| crystal | system | theory | remark | result |
|---|---|---|---|---|
| a-SiO₂ slab with 4.1 surface OH per nm² | reaction O-H* + SiH4 → O-SiH3* + H2, 1.45 nm² cell, gas at 10 Pa | transition-state theory on optB88-vdW//r2SCAN+rVV10 | r2SCAN+rVV10 missed its lab check on sticking probabilities; one patch of a glass that a learned potential made; the slab has a lower form | Arrhenius parameter Ea for the rate constant from the adsorbed state at 250 °C 1.38 eV; log10 k_fwd (k_fwd in s⁻¹, adsorbed reactant) at 250 °C -2.5; log10 of the reverse rate constant in s⁻¹ at 250 °C -11.8; base-10 logarithm of the reactive sticking coefficient, 250 °C -13.6 |
| amorphous InGaZnO4 | Zn atom (bonded to 4 O; 3.18 Å from the defect) at interstitial H (charge -1; as H on metal; nearest metals Zn at 1.7 Å, In at 1.8 Å, Zn at 2.8 Å, In at 2.8 Å and Ga at 2.9 Å) | HSE06 on r2SCAN geometries | such values missed their lab check; a learned potential made the glass; usually not the lowest form at this charge | ⁶⁷Zn C_Q 12.7 MHz |